La2RuZn4 (space group No. 129) / r2SCAN / ρ: 7.63 g/cc / energy relative to competing phases: -10 meV atom⁻¹ / cohesive energy of the solid: 3.25 eV atom⁻¹ / density of states at the Fermi level: 0.25 per eV per atom